Calculated properties

Formula  Symmetry  System  Method  Result
MgH2Se2O8  P21/c, no. 14  absolute temperature 300 K  r²SCAN  frequency below which heat is carried (50%) 52 cm-1
lanthanum magnesium manganese oxide (La2MgMnO6)  R-3, no. 148  absolute temperature 300 K  r2SCAN+U  frequency below which heat is carried (50%) 92 cm-1; frequency below which heat is carried (90%) 406 cm-1
Sr5O(PO4)3  P63/m, no. 176  absolute temperature 300 K  r²SCAN  frequency below which heat is carried (90%) 154 cm-1
LiZn(CO3)(OH)  Pmn21  at 300 K  r²SCAN  frequency below which heat is carried (50%) 66 cm-1; frequency below which heat is carried (90%) 162 cm-1
CaNiP4O12  C2/c  at 300 K  r2SCAN+U  frequency below which heat is carried (90%) 198 cm-1
c-Zr3N4  -  absolute temperature 600 K  r²SCAN  frequency below which heat is carried (50%) 103 cm-1
Ca3Al2Si3O12  Ia-3d, no. 230  absolute temperature 600 K  r²SCAN  frequency below which heat is carried (50%) 75 cm-1; frequency below which heat is carried (90%) 247 cm-1
α-ZnMoO4  -  absolute temperature 300 K  r²SCAN  frequency below which heat is carried (90%) 180 cm-1
KPuO2(CO3)  P63/mmc, no. 194  absolute temperature 300 K  r²SCAN  frequency below which heat is carried (90%) 277 cm-1
Na2BO2(OH)  Pnma, no. 62  absolute temperature 300 K  r²SCAN  frequency below which heat is carried (90%) 230 cm-1
CuB2S4O16  P-1  at 300 K  r²SCAN  frequency below which heat is carried (90%) 298 cm-1
Pt(SO4)2  C2/m  at 300 K  r2SCAN+rVV10  frequency below which heat is carried (50%) 70 cm-1; frequency below which heat is carried (90%) 248 cm-1